Q: What does RPBE on rescaled PBEsol geometries give for a free-standing (111) nanofilm (thickness 1.13 nm) of cubic platinum [Fm-3m, No. 225] (slab of 5 atomic layers, ordered Cl adlayer (7.5 atoms/nm²) on the top surface) (remark: not checked against measurements; the adsorbed atoms are so close that they probably repel and overlap)?
A: The adsorption energy per Cl atom (against ½ Cl2, negative if bound, without zero-point energy) is -0.59 eV.

Q: What does r²SCAN give for a free-standing (100) nanofilm (thickness 1.28 nm) of orthorhombic nickel monosilicide [Pnma, No. 62] (20 atomic planes, both surfaces ending in Si 0.87 Å above the adjacent Ni plane as cut, ordered Cl overlayer adsorbed on the upper surface at a coverage of 5.4 atoms nm⁻²) (remark: not checked against measurements)?
A: The adsorption energy per Cl atom (against ½ Cl2, negative if bound, without zero-point energy) is -2.34 eV.